DFT results

Ti2AlN (space group R3m, #160), niobium incorporated on the titanium sublattice (site 2 of 2), substitution level 1/14 by vdW-DF-cx -> DOS near EF (about ±0.4 eV) 0.429 states/eV per atom
AuTlSb (space group Pna21, #33), indium incorporated on the thallium sublattice (site 2 of 2), substitution level 1/8 by PBEsol -> DOS near EF (about ±0.4 eV) 0.316 states/eV per atom
1T-VS2 (space group P-3m1), Al substituting for V, 11.1% Al by BEEF-vdW (remark: doubtful: it relaxed to a cell whose proportions differ from the given one's by over 8%) -> DOS near EF (about ±0.4 eV) 0.541 states/eV per atom, spin polarisation near the Fermi level 31.89 %, net spin magnetic moment per cell 6.026 Bohr magnetons, max. atomic spin moment ms 0.826 Bohr magnetons
ZrTi2Te6 (space group P-31m, #162), indium incorporated on the titanium sublattice, substitution level 1/6 by r2SCAN-L -> DOS near EF (about ±0.4 eV) 0.434 states/eV per atom
TaCo2Al (space group Fm-3m), Cr substituting for Al, 1 in 8 by PBEsol -> DOS near EF (about ±0.4 eV) 0.557 states/eV per atom, spin polarisation near the Fermi level 9.65 %, net spin magnetic moment per cell 18.78 Bohr magnetons, max. atomic spin moment ms 2.570 Bohr magnetons
Ni3Cu3Al2 (space group P3m1) by PBEsol -> DOS near EF (about ±0.4 eV) 0.796 states/eV per atom, spin polarisation near the Fermi level -34.82 %, max. atomic spin moment ms 0.599 Bohr magnetons
Ba2Bi (space group I4/mmm), Sn substituting for Bi, 1 in 10 by HSE06 (remark: doubtful: the average over energy may be far from the value at the Fermi level itself, and can even change the other way) -> DOS near EF (about ±0.4 eV) 0.374 states/eV per atom
RuI3 (space group P63/mcm), Mn substituting for Ru, 1 in 6 by LDA -> DOS near EF (about ±0.4 eV) 0.895 states/eV per atom, spin polarisation near the Fermi level 16.09 %, net spin magnetic moment per cell 1.69 Bohr magnetons, max. atomic spin moment ms 3.878 Bohr magnetons
SrNiRuGe2 (space group F222, #22) by SOGGA -> DOS near EF (about ±0.4 eV) 0.453 states/eV per atom
MgTiCu4 (space group P4/mmm), neutral Ti-on-Cu antisite (9-fold site), 24-atom cell by r2SCAN -> DOS near EF (about ±0.4 eV) 0.526 states/eV per atom, spin polarisation near the Fermi level 17.03 %, max. atomic spin moment ms 1.127 Bohr magnetons
TaW8Mo3 (space group C2/m, #12) by r2SCAN+SOC -> DOS near EF (about ±0.4 eV) 0.423 states/eV per atom
Ti5In2N3 (space group R-3m, #166) by r2SCAN+rVV10+SOC -> DOS near EF (about ±0.4 eV) 0.505 states/eV per atom